## TiN(111), with a full layer of NH in the places of the next N, surface Ti atom (bonded to 3 N, and to 2 O of the adsorbate; 0.8 Å above the adsorbate-free surface's top heavy atom) beside intact adsorbed O2, coverage 1.08 per nm²
r2SCAN on r2SCAN+rVV10 geometries results
remark: an idealized termination; a bond of the surface opens
ground-state q$_{Bader}$(Ti): 2.10 e
Bader charge of Ti with the core hole (hole charge included): 1.81 e